{"compound": "BN", "space_group": "F-43m", "system": "Be on B's site next to C on B's site, charge 0", "method": "r2SCAN", "remark": "such values missed their lab check, which had only other elements", "average initial-state B 1s core-level shift (CLS, binding-energy scale) from pristine bulk for 2 atoms in the shell 2.2 Å from the defect center, lower in value of the shell's 2 environments [eV]": 0.01, "initial-state B 1s core-level binding energy shift relative to the pristine crystal, averaged over 2 atoms at 2.2 Å from the defect center (higher value of 2 inequivalent site types at that distance) [eV]": 0.08, "average initial-state B 1s core-level shift (CLS, binding-energy scale) from pristine bulk for 2 atoms in the shell 3.4 Å from the defect center, lower in value of the shell's 2 environments [eV]": -0.30, "initial-state B 1s core-level binding energy shift relative to the pristine crystal for an atom 3.4 Å from the defect center (higher value of 2 inequivalent site types at that distance) [eV]": 0.31, "ΔEB(B 1s) w.r.t. perfect bulk (initial-state approx., 1 atom, 3.8 Å from defect center) [eV]": -0.32}